| Compound | Symmetry | Case | Functional | Remark | Magnetization M [μB per atom] |
|---|---|---|---|---|---|
| Sn4MnSe5 | I4, tetragonal | - | DFT (PBEsol) | - | 0.50 |
| Ni5Pt2 | C2/m, monoclinic | (001) slab, 17.0 Å thick | r2SCAN meta-GGA | - | 0.69 |
| AlCo2Ti3 | P4/mmm, tetragonal | - | DFT (PBEsol) | - | 0.08 |
| zircon-type holmium orthovanadate | - | (110) slab, 10.0 Å thick | DFT (PBEsol) | - | 0.67 |
| CoLaBC | P4/nmm, tetragonal | - | DFT (PBEsol) | - | 0.11 |
| Ca2CrSbO6 | P21/c | (010) surface, 8.3 Å film | DFT (PBEsol) | - | 0.17 |
| AlCrZrC | P-6m2, hexagonal | (11-20) slab, 4.6 Å thick | BLYP | - | 0.00 |
| NdBi2O4I | P4/mmm | - | HSE06 hybrid DFT | - | 0.38 |
| Ru2Ni7PtPd2 | I4mm | - | DFT (PBEsol) | - | 0.23 |
| UBi2 | P4/nmm | - | r2SCAN meta-GGA | not the ground state | 0.72 |
| Mn3Si | Pmmn | - | r2SCAN meta-GGA | - | 1.32 |
| NiCo | P-6m2, hexagonal | (11-20) slab, 6.1 Å thick | BEEF-vdW | - | 1.23 |
| Ni2Fe3 | Pmna, orthorhombic | (100) slab, 8.0 Å thick | r2SCAN+rVV10 | - | 2.00 |
| CoRh8 | I4/mmm, tetragonal | (001) slab, 7.5 Å thick | HISS | not the ground state | 1.58 |
| NbNi8 | I4/mmm | - | BEEF-vdW | - | 0.10 |
| CoI2O6 | P21 | (100) surface, 10.8 Å film | r2SCAN+rVV10 | - | 0.33 |